Simulation summary

When Cs$_{2}$Rb$_{2}$MoO$_{5}$ in C2 is calculated with an optimally tuned hybrid (PBE-based, with a spin-orbit correction), the calculated energy difference ΔE$_{g}$ between the smallest direct and fundamental band gaps using the optimally tuned (OT) hybrid is 0.00 eV.
We ran an optimally tuned hybrid (PBE-based, with a spin-orbit correction) on Cs$_{2}$AgGaCl$_{6}$ in Fm-3m and found that its calculated energy difference ΔE$_{g}$ between the smallest direct and fundamental band gaps using the optimally tuned (OT) hybrid is 0.00 eV.
We ran an optimally tuned hybrid (PBE-based, with a spin-orbit correction) on NaCuS in P63/mmc and found that its calculated energy difference ΔE$_{g}$ between the smallest direct and fundamental band gaps using the optimally tuned (OT) hybrid is 0.00 eV.
When CsInSBr2 in Pnma is calculated with an optimally tuned hybrid (PBE-based, with a spin-orbit correction), the calculated energy difference ΔE$_{g}$ between the smallest direct and fundamental band gaps using the optimally tuned (OT) hybrid is 0.00 eV.
When ZnGaSbTe in R3m is calculated with an optimally tuned hybrid (PBE-based, with a spin-orbit correction), the calculated energy difference ΔE$_{g}$ between the smallest direct and fundamental band gaps using the optimally tuned (OT) hybrid is 0.00 eV.
We ran an optimally tuned hybrid (PBE-based) on Si12O23 in P1 and found that its calculated energy difference ΔE$_{g}$ between the smallest direct and fundamental band gaps using the optimally tuned (OT) hybrid is 0.00 eV, its SR exact-exchange weight from optimal tuning is 51.8 % and its ⟨r²⟩ − ⟨r⟩² of the Wannier function used for tuning is 2.33 Å².
When LaTaSiO$_{6}$ in P312 is calculated with an optimally tuned hybrid (PBE-based, with a spin-orbit correction), the calculated energy difference ΔE$_{g}$ between the smallest direct and fundamental band gaps using the optimally tuned (OT) hybrid is 0.00 eV.
When Ga$_{4}$Al$_{2}$O$_{9}$ in P-3c1 is calculated with an optimally tuned hybrid (PBE-based, with a spin-orbit correction), the calculated energy difference ΔE$_{g}$ between the smallest direct and fundamental band gaps using the optimally tuned (OT) hybrid is 0.17 eV.
When Tl2TeO3 in P3 is calculated with an optimally tuned hybrid (PBE-based, with a spin-orbit correction), the calculated energy difference ΔE$_{g}$ between the smallest direct and fundamental band gaps using the optimally tuned (OT) hybrid is 0.82 eV.
We ran an optimally tuned hybrid (PBE-based, with a spin-orbit correction) on CsBeVO$_{4}$ in F-43m and found that its calculated energy difference ΔE$_{g}$ between the smallest direct and fundamental band gaps using the optimally tuned (OT) hybrid is 0.16 eV.
We ran an optimally tuned hybrid (PBE-based, with a spin-orbit correction) on CaGeS$_{2}$ in P2$_{1}$/m and found that its calculated energy difference ΔE$_{g}$ between the smallest direct and fundamental band gaps using the optimally tuned (OT) hybrid is 0.00 eV.
When IrSi$_{3}$P$_{3}$ in Cm is calculated with an optimally tuned hybrid (PBE-based, with a spin-orbit correction), the calculated energy difference ΔE$_{g}$ between the smallest direct and fundamental band gaps using the optimally tuned (OT) hybrid is 0.57 eV.
We ran an optimally tuned hybrid (PBE-based, with a spin-orbit correction) on K$_{2}$HfAs$_{2}$O$_{6}$ in R-3m and found that its calculated energy difference ΔE$_{g}$ between the smallest direct and fundamental band gaps using the optimally tuned (OT) hybrid is 0.41 eV.
We ran an optimally tuned hybrid (PBE-based, with a spin-orbit correction) on RbAuH$_{2}$ in P6$_{3}$/mmc and found that its calculated energy difference ΔE$_{g}$ between the smallest direct and fundamental band gaps using the optimally tuned (OT) hybrid is 0.00 eV.
We ran an optimally tuned hybrid (PBE-based) on KNaB10C2 in I4mm and found that its calculated energy difference ΔE$_{g}$ between the smallest direct and fundamental band gaps using the optimally tuned (OT) hybrid is 0.13 eV, its SR exact-exchange weight from optimal tuning is 27.4 % and its ⟨r²⟩ − ⟨r⟩² of the Wannier function used for tuning is 1.90 Å².
When Sc2WO6 in P212121 is calculated with an optimally tuned hybrid (PBE-based, with a spin-orbit correction), the calculated energy difference ΔE$_{g}$ between the smallest direct and fundamental band gaps using the optimally tuned (OT) hybrid is 0.06 eV.
We ran an optimally tuned hybrid (PBE-based, with a spin-orbit correction) on cubic double perovskite strontium magnesium tungstate and found that its calculated energy difference ΔE$_{g}$ between the smallest direct and fundamental band gaps using the optimally tuned (OT) hybrid is 0.00 eV.
When åkermanite (dicalcium magnesium disilicate) is calculated with an optimally tuned hybrid (PBE-based), the calculated energy difference ΔE$_{g}$ between the smallest direct and fundamental band gaps using the optimally tuned (OT) hybrid is 0.50 eV, the SR exact-exchange weight from optimal tuning is 34.6 % and the ⟨r²⟩ − ⟨r⟩² of the Wannier function used for tuning is 0.97 Å².
We ran an optimally tuned hybrid (PBE-based, with a spin-orbit correction) on Li$_{2}$PbSnS$_{4}$ in I-42m and found that its calculated energy difference ΔE$_{g}$ between the smallest direct and fundamental band gaps using the optimally tuned (OT) hybrid is 0.02 eV.
When LiScS$_{2}$ in R-3m is calculated with an optimally tuned hybrid (PBE-based), the calculated energy difference ΔE$_{g}$ between the smallest direct and fundamental band gaps using the optimally tuned (OT) hybrid is 1.20 eV, the SR exact-exchange weight from optimal tuning is 30.2 % and the ⟨r²⟩ − ⟨r⟩² of the Wannier function used for tuning is 2.15 Å².
We ran an optimally tuned hybrid (PBE-based, with a spin-orbit correction) on BiSbS3 in P21/m and found that its calculated energy difference ΔE$_{g}$ between the smallest direct and fundamental band gaps using the optimally tuned (OT) hybrid is 0.05 eV.
We ran an optimally tuned hybrid (PBE-based, with a spin-orbit correction) on SrZnSnSe$_{4}$ in Ama2 and found that its calculated energy difference ΔE$_{g}$ between the smallest direct and fundamental band gaps using the optimally tuned (OT) hybrid is 0.22 eV.
We ran an optimally tuned hybrid (PBE-based, with a spin-orbit correction) on K$_{3}$Ba$_{3}$AsP$_{2}$ in P-62m and found that its calculated energy difference ΔE$_{g}$ between the smallest direct and fundamental band gaps using the optimally tuned (OT) hybrid is 0.00 eV.
We ran an optimally tuned hybrid (PBE-based, with a spin-orbit correction) on KSbS$_{2}$ in C2/c and found that its calculated energy difference ΔE$_{g}$ between the smallest direct and fundamental band gaps using the optimally tuned (OT) hybrid is 0.00 eV.